Task: estimate the RPA@r2SCAN result for TaLaN2O (Fmmm, No. 69) (C2/m symmetry prior to optimization).
Answer: energy per atom referenced to the Fmmm structure 0.520 meV per atom

Q: What does MACE-MPA-0 (machine-learned potential) give for YTaN2O (P3221)?
A: The energy per atom referenced to the Fmmm structure is -8.21 meV per atom.